First-principles data

PBEsol ΔSCF on r2SCAN+rVV10 geometries run on monoclinic ZrO₂(001) hydroxylated to 7.5 bridged OH groups/nm², surface O atom (bonded to H and 2 Zr, and to Hf of the adsorbate; 0.2 Å above the adsorbate-free surface's top heavy atom) beside the adsorbed product of the step O-HfCl3* + H2O → O-HfCl2(OH)* + HCl (earlier: HfCl4 binds at O-H and loses Cl as HCl), areal coverage of 0.93 per square nanometer (remark: its lab check passed, but had no case like this; the product may have lower forms) finished: O 1s core ionization energy (relative to the vacuum level of the surface with no adsorbate, calibrated using one experimental peak) = 537.06 eV, ΔBE(O 1s) vs. the substrate peak = 1.93 eV
HSE06 ΔSCF on r2SCAN+rVV10 geometries run on monoclinic HfO₂(001) hydroxylated to 7.6 bridged OH groups/nm², surface O atom (bonded to O and 3 Hf; 3.4 Å below the adsorbate-free surface's top heavy atom) beside reacted F2 (split into 2 × F (on Hf)), areal coverage of 0.95 per square nanometer (remark: its lab check passed, but had no case like this; other products may be lower; less sure, as electrons probably drifted into a level that the hole pulls down) finished: O 1s core ionization energy (relative to the vacuum level of the surface with no adsorbate, calibrated using one experimental peak) = 538.08 eV, ΔBE(O 1s) vs. the substrate peak = 2.77 eV
PBEsol ΔSCF on r2SCAN+rVV10 geometries run on (0001) face of wurtzite-structure ZnO after hydroxylation, carrying 5.6 OH bridges per nm², surface O atom (bonded to H and 2 Zn; accepting an H bond from O; 0.2 Å above the adsorbate-free surface's top heavy atom) beside the adsorbed product of the step O-H* + SnMe(NMe2)3 → O-SnMe(NMe2)2* + HNMe2, areal coverage of 0.92 per square nanometer (remark: its lab check passed, but had no case like this; the slab has an unscreened polarization field; the slab's own field lowers the top's lines by roughly 0.2 eV against the substrate's; the product may have lower forms) finished: O 1s core ionization energy (relative to the vacuum level of the surface with no adsorbate, calibrated using one experimental peak) = 534.60 eV, ΔBE(O 1s) vs. the substrate peak = 1.08 eV
r2SCAN ΔSCF on r2SCAN+rVV10 geometries run on p(2×2)-O/Ir(111) (0.25 ML, fcc hollow), surface O atom (bonded to Ir, and to Nb of the adsorbate; 0.7 Å above the adsorbate-free surface's top heavy atom) beside intact adsorbed NbCl5, areal coverage of 0.98 per square nanometer (remark: its lab check passed, but had no case like this; partly dissociated, with a bond stretched by over 18%; at best metastable, as a reacted form is lower; a bond of the surface opens) finished: binding energy of the O 1s photoemission line (zero at the Fermi level, calibrated using one measured line) = 529.88 eV
r2SCAN ΔSCF on r2SCAN+rVV10 geometries run on bare Mo(110) slab, O atom (in Cl3OW; bonded to W, and to Mo of the surface) of reacted WOCl4 (split into Cl3OW (on Mo) and Cl (on Mo)), areal coverage of 0.89 per square nanometer (remark: its lab check passed, but had no case like this; other products may be lower) finished: binding energy of the O 1s photoemission line (zero at the Fermi level, calibrated using one measured line) = 530.18 eV
HSE06 ΔSCF on r2SCAN+rVV10 geometries run on (0001) surface of β-Si₃N₄ with 6.0 F/nm² and 6.0 NH/nm², O atom (bonded to C and Hf; accepting an H bond from N; one of 4 alike) of intact adsorbed Hf(OMe)4, areal coverage of 0.67 per square nanometer (remark: its lab check passed, but had no case like this; at best metastable, as a reacted form is lower) finished: O 1s core ionization energy (relative to the vacuum level of the surface with no adsorbate, calibrated using one experimental peak) = 536.30 eV
r2SCAN ΔSCF on r2SCAN+rVV10 geometries run on amorphous Ta2O5 with 4.7 OH per nm², O atom (in C2H3O2; bonded to C; accepting an H bond from O) of reacted acetic acid (split into C2H3O2 (on Ta) and H (on O)), coverage 0.79 per nm² (remark: its lab check passed, but had no case like this; one small patch, and a learned potential made the glass; the surface is metastable, as it has a lower form; other products may be lower) finished: O 1s core ionization energy (relative to the vacuum level of the surface with no adsorbate, calibrated using one experimental peak) = 536.28 eV, ΔBE(O 1s) vs. the substrate peak = 1.05 eV, initial-state term of ΔE_B(O 1s) relative to the substrate line = -0.33 eV, core-hole screening contribution to the O 1s BE shift relative to the substrate signal = 1.38 eV
r2SCAN ΔSCF on r2SCAN+rVV10 geometries run on amorphous Al₂O₃ bearing 7.2 OH groups per square nanometer, surface O atom (bonded to 2 Al; 2.7 Å below the adsorbate-free surface's top heavy atom) beside reacted OH (turned into H2O (with H from the slab, on Al)), areal coverage of 0.90 per square nanometer (remark: its lab check passed, but had no case like this; one small patch, and a learned potential made the glass; the surface is metastable, as it has a lower form; other products may be lower; less sure, as electrons probably drifted into a level that the hole pulls down; about the mean of a spin-split line) finished: O 1s core ionization energy (relative to the vacuum level of the surface with no adsorbate, calibrated using one experimental peak) = 535.58 eV, ΔBE(O 1s) vs. the substrate peak = -0.46 eV, core-hole screening contribution to the O 1s BE shift relative to the substrate signal = -1.67 eV
r2SCAN ΔSCF on r2SCAN+rVV10 geometries run on amorphous InGaZnO₄ bearing 6.9 OH groups per square nanometer, O atom (in C6H15O3Ti; bonded to H and Ti; accepting an H bond from O) of the adsorbed product of the step O-Ti(OiPr)3* + H2O → O-Ti(OH)(OiPr)2* + iPrOH (earlier: Ti(OiPr)4 binds at O-H and loses OiPr as iPrOH), areal coverage of 0.86 per square nanometer (remark: its lab check passed, but had no case like this; one small patch, and a learned potential made the glass; the surface is metastable, as it has a lower form; the product may have lower forms) finished: O 1s core ionization energy (relative to the vacuum level of the surface with no adsorbate, calibrated using one experimental peak) = 535.91 eV, ΔBE(O 1s) vs. the substrate peak = 1.36 eV, initial-state term of ΔE_B(O 1s) relative to the substrate line = 0.30 eV, core-hole screening contribution to the O 1s BE shift relative to the substrate signal = 1.06 eV
PBEsol ΔSCF on r2SCAN+rVV10 geometries run on pristine (101) facet of anatase TiO₂, O atom (bonded to C, and to Ti of the surface; accepting an H bond from O) of intact adsorbed hexafluoroacetylacetone (enol), areal coverage of 0.86 per square nanometer (remark: its lab check passed, but had no case like this; at best metastable, as a reacted form is lower) finished: O 1s core ionization energy (relative to the vacuum level of the surface with no adsorbate, calibrated using one experimental peak) = 536.95 eV, ΔBE(O 1s) vs. the substrate peak = 1.28 eV
r2SCAN ΔSCF on r2SCAN+rVV10 geometries run on amorphous SiO₂ bearing 4.1 OH groups per square nanometer, surface O atom (bonded to Si, and to Si of the adsorbate; 0.4 Å below the adsorbate-free surface's top heavy atom) beside the adsorbed product of the step O-Si(OMe)3* + H2O → O-Si(OH)(OMe)2* + MeOH (earlier: Si(OMe)4 binds at O-H and loses OMe as MeOH), areal coverage of 0.69 per square nanometer (remark: its lab check passed, but had no case like this; one small patch, and a learned potential made the glass; the surface is metastable, as it has a lower form; the product may have lower forms) finished: O 1s core ionization energy (relative to the vacuum level of the surface with no adsorbate, calibrated using one experimental peak) = 538.03 eV, ΔBE(O 1s) vs. the substrate peak = -0.18 eV, initial-state term of ΔE_B(O 1s) relative to the substrate line = -0.28 eV, core-hole screening contribution to the O 1s BE shift relative to the substrate signal = 0.10 eV
PBEsol ΔSCF on r2SCAN+rVV10 geometries run on TiN(111) with NH adsorbed at 100% of the lattice positions that the next N atoms would occupy, O atom (bonded to H, and to Ti of the surface) of intact adsorbed OH, areal coverage of 1.08 per square nanometer (remark: its lab check passed, but had no case like this; an idealized termination; a bond of the surface opens) finished: binding energy of the O 1s photoemission line (zero at the Fermi level, calibrated using one measured line) = 532.34 eV
RPBE ΔSCF on r2SCAN+rVV10 geometries run on bare θ-TaN(0001), ending in Ta, O atom (in C3H7O; bonded to C, and to 3 Ta of the surface) of reacted iPrOH (split into C3H7O (on Ta) and H (on Ta)), areal coverage of 1.12 per square nanometer (remark: its lab check passed, but had no case like this; the surface is metastable, as it has a lower form; other products may be lower) finished: binding energy of the O 1s photoemission line (zero at the Fermi level, calibrated using one measured line) = 532.52 eV
r2SCAN ΔSCF on r2SCAN+rVV10 geometries run on bare Ta(110) slab, O atom (in CO; bonded to C, and to 2 Ta of the surface) of the adsorbed product of the step Mo(CO)6 → Mo(CO)5* + CO*, areal coverage of 0.81 per square nanometer (remark: its lab check passed, but had no case like this; the product may have lower forms) finished: binding energy of the O 1s photoemission line (zero at the Fermi level, calibrated using one measured line) = 531.65 eV
r2SCAN ΔSCF on r2SCAN+rVV10 geometries run on OH/H₂O-terminated AlN(0001) (3:1, one adsorbate on each top Al atom), O atom (in a molecule with no bond to the surface; bonded to 3 H; donating 3 H bonds to O) of intact adsorbed H2O, areal coverage of 1.00 per square nanometer (remark: its lab check passed, but had no case like this; the slab has an unscreened polarization field; the surface is metastable, as it has a lower form; the slab's own field lowers the top's lines by roughly 0.55 eV against the substrate's) finished: O 1s core ionization energy (relative to the vacuum level of the surface with no adsorbate, calibrated using one experimental peak) = 538.15 eV
HSE06 ΔSCF on r2SCAN+rVV10 geometries run on bare In0.5Ga0.5As(110), O atom (bonded to 2 H, and to Ga of the surface) of intact adsorbed H2O, coverage 0.69 per nm² (remark: its lab check passed, but had no case like this; the alloy is an ordered stand-in) finished: O 1s core ionization energy (relative to the vacuum level of the surface with no adsorbate, calibrated using one experimental peak) = 538.49 eV
r2SCAN ΔSCF on r2SCAN+rVV10 geometries run on bare W(110) slab, O atom (in CO; bonded to C, and to W of the surface; one of 2 alike) of the adsorbed product of the step Co(C5H5)(CO)* → Co(C5H5)* + CO* (earlier: CoCp(CO)2 dissociates at its bond to CO), areal coverage of 0.88 per square nanometer (remark: its lab check passed, but had no case like this; the product may have lower forms) finished: binding energy of the O 1s photoemission line (zero at the Fermi level, calibrated using one measured line) = 531.02 eV
r2SCAN ΔSCF on r2SCAN+rVV10 geometries run on bare Cu(111) slab, O atom (bonded to C; O-C 1.14 Å) of intact adsorbed Ni(CO)4, areal coverage of 1.14 per square nanometer (remark: its lab check passed, but had no case like this; a charge-transfer final state, so the main line may lie higher) finished: binding energy of the O 1s photoemission line (zero at the Fermi level, calibrated using one measured line) = 533.51 eV
LAK ΔSCF on r2SCAN geometries run on TiN(111)/orthorhombic Hf₀.₅Zr₀.₅O₂/TiN(111) stack with 5.6 additional O atoms per nm², added O atom (bonded to 6 Ti at 2.22 to 2.25 Å; 3.5 Å into the electrode from the electrode's outer plane that the polarization points towards) at O on N's site (3.5 Å into the electrode from the electrode's outer plane that the polarization points towards) in a stack (remark: atoms' shifts narrowly missed their lab check; one small model of the interface; the oxide has a head-to-head domain wall) finished: O 1s CEBE (zero at E_F, scale calibrated to one measured line) = 531.26 eV
r2SCAN ΔSCF on r2SCAN+rVV10 geometries run on hydroxylated hexagonal La₂O₃(0001) with a surface OH concentration of 10.0 × 10¹⁴ cm⁻², surface O atom (bonded to 3 La, and to Al of the adsorbate; 0.7 Å below the adsorbate-free surface's top heavy atom) beside the adsorbed product of the step O-H* + AlEt3 → O-AlEt2* + C2H6, areal coverage of 0.83 per square nanometer (remark: its lab check passed, but had no case like this; one of several forms of this termination; the surface is metastable, as it has a lower form; the product may have lower forms; a little less sure, as it converged slowly) finished: O 1s core ionization energy (relative to the vacuum level of the surface with no adsorbate, calibrated using one experimental peak) = 532.74 eV
r2SCAN ΔSCF on r2SCAN+rVV10 geometries run on Si(100)-(2×1), with one OH and one H on each dimer, and every OH on the same side of the row, surface O atom (bonded to H and Si, and to Hf of the adsorbate; donating an H bond to N; 0.1 Å above the adsorbate-free surface's top heavy atom) beside intact adsorbed Hf(NEtMe)4, coverage 0.42 per nm² (remark: its lab check passed, but had no case like this; the surface is metastable, as it has a lower form; at best metastable, as a reacted form is lower) finished: O 1s core ionization energy (relative to the vacuum level of the surface with no adsorbate, calibrated using one experimental peak) = 536.00 eV
r2SCAN ΔSCF on r2SCAN+rVV10 geometries run on bare Pd(111) slab, O atom (bonded to C, and to Pd of the surface) of intact adsorbed Mo(CO)6, areal coverage of 0.95 per square nanometer (remark: its lab check passed, but had no case like this; at best metastable, as a reacted form is lower) finished: binding energy of the O 1s photoemission line (zero at the Fermi level, calibrated using one measured line) = 530.75 eV
PBEsol ΔSCF on r2SCAN+rVV10 geometries run on bare zinc-blende ZnS(110), O atom (bonded to S and Zn of the surface; O-surface S 1.65 Å, O-surface Zn 1.99 Å) of reacted O3 (split into 3 × O (on S and Zn)), coverage 0.82 per nm² (remark: its lab check passed, but had no case like this; other products may be lower) finished: O 1s core ionization energy (relative to the vacuum level of the surface with no adsorbate, calibrated using one experimental peak) = 536.58 eV
HSE06 ΔSCF on r2SCAN+rVV10 geometries run on OH-terminated bixbyite In₂O₃(111) with a bridging OH density of 3.4 nm⁻², surface O atom (bonded to H and In, and to Al of the adsorbate; 0.8 Å above the adsorbate-free surface's top heavy atom) beside the adsorbed product of the step O-H* + AlCl3 → O-AlCl2* + HCl, areal coverage of 0.56 per square nanometer (remark: its lab check passed, but had no case like this; the product may have lower forms) finished: O 1s core ionization energy (relative to the vacuum level of the surface with no adsorbate, calibrated using one experimental peak) = 536.62 eV, ΔBE(O 1s) vs. the substrate peak = 2.80 eV